DFT results

monoclinic HfO2 (P21/c), La on Hf's site next to Nb on Hf's site by HSE (remark: shallow levels aren't counted) → maximum stable charge 2 e, lowest charge at which the defect is stable -2 e
4H-SiC, Mg–N complex (Mg_Si–N_C) by HSE (remark: shallow levels aren't counted) → maximum stable charge 1 e, lowest charge at which the defect is stable -1 e
β-Ga2O3, Al–Zn complex (Al_Ga–Zn_Ga) by HSE (remark: shallow levels aren't counted) → maximum stable charge 1 e, lowest charge at which the defect is stable -1 e
Si, As–Se complex (As_Si–Se_Si) by HSE (remark: shallow levels aren't counted) → maximum stable charge 1 e, lowest charge at which the defect is stable 0 e